When hexagonal LiCo₆P₄ [No. 187] is calculated with GGA-PBEsol, the D(E) averaged from about 0.4 eV below to about 0.4 eV above EF is 0.562 states/eV per atom.

When trigonal ordered NbS₀.₂₅Se₁.₇₅ [No. 156] (-3% (0001) biaxial strain) is calculated with GFN1-xTB (tight binding), the D(E) averaged from about 0.4 eV below to about 0.4 eV above EF is 1.051 states/eV per atom, the strain energy Es is 9.891 meV atom⁻¹ and the mean biaxial stress (tension positive) is -3.369 GPa.

We ran GGA-PBEsol on RuCo3NiSi10 [Cm] and found that its D(E) averaged from about 0.4 eV below to about 0.4 eV above EF is 0.352 states/eV per atom.

When tetragonal InGa₃Sb₂P₆ [No. 115] (constrained to the InGa₃Al₂P₆ lattice) is calculated with GGA-PBEsol, the D(E) averaged from about 0.4 eV below to about 0.4 eV above EF is 0.440 states/eV per atom.

When rhombohedral MgTi₄O₈ [No. 166] ((0001) biaxial strain, ε∥ = +1.6%, ε⊥ = 0) is calculated with r²SCAN, the D(E) averaged from about 0.4 eV below to about 0.4 eV above EF is 0.331 states/eV per atom, the strain energy Es is 6.339 meV atom⁻¹ and the mean biaxial stress (tension positive) is 5.914 GPa.

When W2TiVO8 [Cmm2] is calculated with DFT-LDA, the D(E) averaged from about 0.4 eV below to about 0.4 eV above EF is 0.411 states/eV per atom.

We ran GGA-PBEsol on monoclinic RuIrO₄ [No. 14] (-4.5% (001) biaxial strain) and found that its D(E) averaged from about 0.4 eV below to about 0.4 eV above EF is 0.534 states/eV per atom, its strain energy Es is 65.19 meV atom⁻¹ and its mean biaxial stress (tension positive) is -24.36 GPa.

We ran GFN1-xTB (tight binding) on orthorhombic TaMo₃S₈ [No. 25] (-1.6% [001] uniaxial strain) (remark: doubtful: it relaxed to a cell whose proportions differ from the given one's by over 8%) and found that its D(E) averaged from about 0.4 eV below to about 0.4 eV above EF is 0.296 states/eV per atom, its strain energy Es is 2.112 meV atom⁻¹ and its applied uniaxial stress (σ > 0 for tension) is -2.416 GPa.

When monoclinic Co₃NiSi₄ [No. 4] (+3% (100) biaxial strain) is calculated with GGA-PBE (remark: doubtful: the average over energy may be far from the value at the Fermi level itself, and can even change the other way), the D(E) averaged from about 0.4 eV below to about 0.4 eV above EF is 0.392 states/eV per atom.

When GeSi7C7Sn [P3m1] is calculated with r²SCAN, the D(E) averaged from about 0.4 eV below to about 0.4 eV above EF is 0.125 states/eV per atom.

When SnPt3SSe7 [P3m1] (+0.8% biaxial strain in the (0001) plane) is calculated with GFN1-xTB (tight binding), the D(E) averaged from about 0.4 eV below to about 0.4 eV above EF is 0.430 states/eV per atom, the strain energy Es is 0.327 meV atom⁻¹ and the mean biaxial stress (tension positive) is 0.472 GPa.

We ran GGA-PBE on rhombohedral CaTi₄Se₈ [No. 166] (constrained to the CaTi₄S₈ lattice) and found that its D(E) averaged from about 0.4 eV below to about 0.4 eV above EF is 0.469 states/eV per atom.

We ran vdW-DF-C09 on cubic BaCu₃Ru₄O₁₂ [No. 204] and found that its D(E) averaged from about 0.4 eV below to about 0.4 eV above EF is 0.794 states/eV per atom and its largest on-site spin moment is 0.002 μ_B.

When Na2V3S6Te [P-62m] (+1.12% shear strain between [0001] and [1-100]) is calculated with GGA-PBEsol, the D(E) averaged from about 0.4 eV below to about 0.4 eV above EF is 0.403 states/eV per atom, the strain energy Es is 0.053 meV atom⁻¹ and the shear stress is 0.080 GPa.

When orthorhombic ScB₇N₈ [No. 44] is calculated with PBE+D3(BJ) (remark: doubtful), the D(E) averaged from about 0.4 eV below to about 0.4 eV above EF is 0.088 states/eV per atom.

When orthorhombic HfNb₃O₈ [No. 47] ((001) biaxial strain, ε∥ = +1.6%, ε⊥ = 0) is calculated with GGA-PBE, the D(E) averaged from about 0.4 eV below to about 0.4 eV above EF is 0.521 states/eV per atom, the strain energy Es is 11.30 meV atom⁻¹ and the mean biaxial stress (tension positive) is 8.293 GPa.